Simulation summary

formula	symmetry	theory	result
La3YSc4O12 (12-1) surface	Pm	DFT (r2SCAN)	surface energy 1.3 J/m2
ScZr2In	I4/mmm	r2SCAN+rVV10	shear modulus 47 GPa; Young's modulus 120 GPa
RbNbSBr4	C2	HSE06+D3	theoretical band gap 2.6 eV
YPd2P2	I4/mmm	DFT (r2SCAN)	net moment 0.0 μB/atom
Sr2Ag3In	Cm	DFT (r2SCAN)	mean energy of a set of vacancies 1.02 eV
Y2Fe3Al (10-11) surface	R-3m	DFT (r2SCAN)	work function 2.5 eV
Y2Co15Ga2 (0001) surface	R-3m	DFT (r2SCAN)	surface energy 2.0 J/m2
Ru2NbAl	Fm-3m	r2SCAN+rVV10	bulk modulus 254 GPa